Calculations on Ag6Al (R-3) with MVS yield an electronic density of states near the Fermi level (within about 0.2 eV) of 0.289 states/eV per atom.
Calculations on the (10-10) surface of Ti3TaIn2 (#164) (d_slab = 12.1 Å) with HISS yield an electronic density of states near the Fermi level (within about 0.2 eV) of 0.567 states/eV per atom.
Calculations on the (110) surface of Ti4IrCu (P4/mmm) (6.4 Å film) with DFT (r2SCAN) yield an electronic density of states near the Fermi level (within about 0.2 eV) of 1.196 states/eV per atom.
Calculations on a (010) thin film of Sr2Ag2Ge (around 12 Å in thickness, indices relative to the ordered structure's axes, outermost Ag exchanged for Au) with DFT-PBEsol yield an electronic density of states near the Fermi level (within about 0.2 eV) of 0.431 states/eV per atom.